First-principles data

HfZrO4 (space group Pc, #7), substitutional Pt on the Hf site (Pt_Hf), spin-polarized, total moment 1 μB at charge state -1 and 0 μB at charge state -2, not the lowest-energy structure but a metastable one at charge state -1
functional: HISS
remark: this method missed its lab check
(1−/2−) double acceptor level above the valence band: 2.63 eV
(1−/2−) double acceptor level below the conduction band: 3.86 eV

tetragonal ZrO2:Ce (P42/nmc, Ce at 6.25% of cations), -3% biaxial strain relative to the polar phase's (111) plane, lowest-energy orientation for this phase, one Zr30Ce2O64 SQS cell
functional: r2SCAN+rVV10
remark: the tetragonal cell is distorted, and is tetragonal only on average
volume per cation: 34.87 Å³
mean in-plane stress (tensile positive): 0.1 GPa

a-Ga2O3, Ga atom (neighbours O at 1.82, 1.87, 1.87 and 1.89 Å; nearest metal Ga at 2.82 Å; 2.04 Å from the defect) at an O vacancy (charge +1; the missing O was bonded to 3 Ga; nearest metals Ga at 1.9 Å, Ga at 2.0 Å, Ga at 2.2 Å, Ga at 3.1 Å and Ga at 3.3 Å)
functional: DFT (r2SCAN)
remark: not checked against measurements; a learned potential made the glass; this method's Ga and In couplings were 30 to 70% too small in two measured radicals; the isotropic part lacks core polarization; this form is never the stable one in HSE06
isotropic average Tr(A)/3 of the ⁶⁹Ga hyperfine tensor: 157 MHz
⁶⁹Ga principal hyperfine coupling (smallest in magnitude): 148 MHz
gallium-69 principal hyperfine parameter A of intermediate magnitude: 149 MHz
largest-magnitude ⁶⁹Ga A-tensor principal component: 174 MHz

tetragonal HfO2:C (P42/nmc, C at 3.12% of cations), zero external stress, random alloy modelled by one Hf31CO64 SQS
functional: DFT-LDA
remark: not checked against measurements; the tetragonal cell is distorted, and is tetragonal only on average
average high-frequency dielectric constant ε∞: 5.08

rearranged form of amorphous InGaZnO4 with OH, recoil ejection of OH from the surface, 1.16 nm² cell, 0 K, one simulation of a 5.413 eV kick along the outward normal to the whole OH unit, which is anchored by 1 O-Ga bond and whose O sits 1.33 Å below the top atom
functional: r2SCAN molecular dynamics
remark: a learned potential made the glass
ΔE_pot at 7.06 fs: 0.89 eV
ΔE_pot at 15.08 fs: 2.15 eV
ΔE_pot at 24.05 fs: 3.13 eV
ΔE_pot at 36.05 fs: 3.87 eV
ΔE_pot at 51.05 fs: 4.25 eV
ΔE_pot at 69.05 fs: 4.55 eV

bulk HfF4 (space group C2/c), etch reaction HfF4(s) + 3 H2(g) → HfH3F(g) + 3 HF(g)
functional: r2SCAN+rVV10
overall ΔE per removed atom: 9.72 eV

a-InGaZnO (In:Ga:Zn = 2:3:1), O atom (bonded to 1 In and 2 Ga; 2.77 Å from the defect) at interstitial H (charge -1; as H on metal; nearest metals Ga at 1.6 Å, In at 2.2 Å, Ga at 3.0 Å, Zn at 3.0 Å and Ga at 3.3 Å)
functional: LAK on r2SCAN geometries
remark: such values missed their lab check; a learned potential made the glass; usually not the lowest form at this charge; includes a lasting rearrangement of the glass
¹⁷O NMR quadrupolar coupling parameter C_Q: 4.41 MHz

BN (space group F-43m, #216), Si at an interstitial site (Si_i), neutral, defect concentration 1 × 10²⁰ cm⁻³
functional: r2SCAN + T-matrix and Boltzmann transport
remark: this method missed its lab check
kL (T = 200 K): 339 W/(m K)
kL (T = 400 K): 212 W/(m K)
kL (T = 600 K): 189 W/(m K)